Simulation summary

[DFT (r2SCAN)] cubic HfTa3CN3 (Pm-3m): E_f = -1.2 eV atom⁻¹
[DFT (LDA)] orthorhombic Ba2Ag3P (Pmm2) (remark: doubtful: it includes the strain energy of another functional's geometry): E_f = -0.4 eV atom⁻¹